First-principles data

1. Rh2BeH2 [I4/mmm]: r2SCAN energy of formation -0.2 eV/atom
2. cubic ordered Ba0.5Sr0.5O [Fd-3m, no. 227]: HSE06 energy of formation -2.6 eV/atom
3. trigonal SrAlSiH [P-3m1, no. 164]: HSE06+D3 energy of formation -0.5 eV/atom
4. orthorhombic ScPtSi [Pnma, no. 62]: r2SCAN energy of formation -1.3 eV/atom